Calculated properties

Formula & System & Method & Remark & Selenium 3d5/2 electron binding energy below the Fermi level after calibration against a single experimental peak [eV] \\
\hline
adsorbate-free Ru (0001) facet & Se atom (bonded to 3 Ru of the surface) of reacted H2Se (split into Se (on Ru) and 2 × H (on Ru)), adsorption density 0.99 nm⁻² & RPBE ΔSCF on r2SCAN+rVV10 geometries & its lab check passed, but had no case like this; its calibration, in a metal, may not carry over; other products may be lower & 53.82 \\